Computed values

Q: What does DFT-r2SCAN give for Ba<sub>5</sub>Mg (P4/mmm)?
A: The Ba 5p orbital occupancy per atom is 6.0 and the E<sub>F</sub>-referenced center of mass of the occupied Ba 5p partial DOS is -14.74 eV.

Task: estimate the DFT-r2SCAN result for Sc2HfAg (P4/mmm).
Answer: scandium electric field gradient (V<sub>zz</sub>) -0.75 ×10²¹ V/m², asymmetry parameter η of the Sc EFG tensor 0.00, magnitude of the Sc quadrupole coupling constant 3.97 MHz, highest ν<sub>NQR</sub>(Sc) 0.850 MHz, hafnium electric field gradient (V<sub>zz</sub>) 5.32 ×10²¹ V/m² and asymmetry parameter η of the Hf EFG tensor 0.00

Task: estimate the DFT-r2SCAN result for Cu<sub>7</sub>Ag (C2/m).
Answer: shortest Cu–Cu distance 2.49 Å and shortest Ag–Ag distance 2.62 Å

Task: estimate the DFT-r2SCAN result for La<sub>4</sub>Ga<sub>2</sub>N (I4/mmm).
Answer: magnitude of the N quadrupole coupling constant 1.72 MHz and highest ν<sub>NQR</sub>(N) 1.29 MHz

Task: estimate the DFT-r2SCAN result for CrMn<sub>4</sub>Rh<sub>10</sub>Ga<sub>5</sub> (R-3m).
Answer: g(E<sub>F</sub>) 0.28 per eV per atom

Task: estimate the DFT-r2SCAN result for YCo<sub>2</sub>GeP (I4mm).
Answer: real relative permittivity (n² − k²) at 633 nm 3.5 and imaginary part of the dielectric function at 633 nm 12

Q: What does DFT-r2SCAN give for YMg<sub>4</sub>Pt<sub>2</sub> (P4<sub>2</sub>/mnm)?
A: The real relative permittivity (n² − k²) at 633 nm is -6.8 and the imaginary part of the dielectric function at 633 nm is 16.

Q: What does DFT-r2SCAN give for Zr5Zn4In (P4/mmm)?
A: The indium electric field gradient (V<sub>zz</sub>) is -8.54 ×10²¹ V/m², the asymmetry parameter η of the In EFG tensor is 0.00, the magnitude of the In quadrupole coupling constant is 159 MHz and the highest ν<sub>NQR</sub>(In) is 26.6 MHz.